Calculated properties

Calculations on TiMo2Al (F-43m) with r²SCAN yield a heat of formation of -0.23 eV atom⁻¹.

Calculations on tetragonal Ru3Hf5 (P4/mmm) with r²SCAN yield a heat of formation of -0.60 eV atom⁻¹.

With MACE-MPA-0 (machine-learned potential), we obtain for Sc3Se2S2 (C2/m) a heat of formation of -1.84 eV atom⁻¹.

Calculations on monoclinic ordered Mg0.5Cd0.5Te0.5S0.5 (Pm) with PET-MAD-S 1.6 (machine-learned potential) yield a heat of formation of -0.92 eV atom⁻¹.

Calculations on Zr2TaNb5S12 (P1) with GGA-PBEsol yield a heat of formation of -1.19 eV atom⁻¹.

Calculations on monoclinic Y4Te3SeS3 (C2) with TM yield a heat of formation of -1.79 eV atom⁻¹.

With MACE-MPA-0 (machine-learned potential), we obtain for AlB2-type magnesium diboride (P6/mmm) a heat of formation of -0.14 eV atom⁻¹. Experiment gives MgB2 (P6/mmm) a formation enthalpy of -13.3 kcal/mol (298 K).

Calculations on monoclinic ordered ReS1.25Se0.75 (Cm) with rVV10 yield a heat of formation of -0.32 eV atom⁻¹.

Calculations on Ti2Pd2LiAg (Amm2) with r²SCAN yield a heat of formation of -0.32 eV atom⁻¹.

Calculations on tetragonal Ru5TaSi4 (P4/mmm) with SevenNet-0 (machine-learned potential) yield a heat of formation of -0.60 eV atom⁻¹.

Calculations on VRuIr2O8 (Immm) with HSE yield a heat of formation of -1.29 eV atom⁻¹.

With GGA-PBEsol, we obtain for monoclinic HgLi2GeS2Te2 (C2) a heat of formation of -0.58 eV atom⁻¹.

With GGA-PBEsol, we obtain for tetragonal AlGa2AgY (I-4m2) a heat of formation of -0.50 eV atom⁻¹.

With HSE06+D3(BJ), we obtain for trigonal GeGaAsSe (P3m1) (remark: doubtful: it includes the strain energy of another functional's geometry) a heat of formation of -0.33 eV atom⁻¹.

Calculations on tetragonal Sn2Cu5 (P4/mmm) with OFR2 (remark: doubtful: it includes the strain energy of another functional's geometry) yield a heat of formation of 0.12 eV atom⁻¹.

With MACE-MPA-0 (machine-learned potential), we obtain for tetragonal InSc2CuN (P4/mmm) a heat of formation of -0.74 eV atom⁻¹.

Calculations on trigonal Ir2BaO6 (P-31m) with GGA-PBEsol yield a heat of formation of -1.34 eV atom⁻¹.

With PET-OMAD-S (machine-learned potential), we obtain for Rh4IrPtCu6 (Cm) a heat of formation of 0.06 eV atom⁻¹.

With SevenNet-l3i5 (machine-learned potential), we obtain for Li2SiSe3 (Imm2) a heat of formation of -0.86 eV atom⁻¹.

With HSE, we obtain for trigonal Ga2Zn2AlBa (P-3m1) a heat of formation of -0.22 eV atom⁻¹.

With HSE, we obtain for Zn3GaAlSe6 (R3m) a heat of formation of -0.78 eV atom⁻¹.

With rev-vdW-DF2, we obtain for hexagonal MoHfS2Te2 (P-6m2) a heat of formation of -0.92 eV atom⁻¹.

With r²SCAN, we obtain for Ag4SiGeS6 (Cm) a heat of formation of -0.37 eV atom⁻¹.

With r²SCAN, we obtain for HfTi3N4 (Pmmm) a heat of formation of -1.97 eV atom⁻¹.

With mBEEF, we obtain for BaZn2SnGe (Imm2) a heat of formation of -0.35 eV atom⁻¹.

With vdW-DF2, we obtain for tetragonal CdCuAgGeS4 (I-4) a heat of formation of -0.52 eV atom⁻¹.

Calculations on MnPt8 (I4/mmm) with r2SCAN+rVV10 yield a heat of formation of -0.25 eV atom⁻¹.

Calculations on HfTi2Hg3 (P4/mmm) with optB88-vdW (remark: doubtful: it includes the strain energy of another functional's geometry) yield a heat of formation of 0.02 eV atom⁻¹.

Calculations on tetragonal HgRb2GeSe4 (I-42m) with SCAN+rVV10 yield a heat of formation of -0.80 eV atom⁻¹.

With optB86b-vdW, we obtain for monoclinic Zn2Mg4S4TeSe (Cm) a heat of formation of -1.19 eV atom⁻¹.

Calculations on Mn3Fe (Pm-3m) with r²SCAN yield a heat of formation of 0.57 eV atom⁻¹.

With MACE-MPA-0 (machine-learned potential), we obtain for tetragonal Ni2ReTi3 (P4/mmm) a heat of formation of -0.41 eV atom⁻¹.